Simulation summary

When PdHg2Tl2Cl8 (C2/m) is calculated with r2SCAN+rVV10, the pressure derivative of the band gap is -56.2 meV/GPa, the calculated slope of E_g versus the natural logarithm of volume is 1.19 eV, the calculated derivative of the smallest direct gap with respect to ln V is 1.12 eV and the modulus of hydrostatic compression is 21.2 GPa.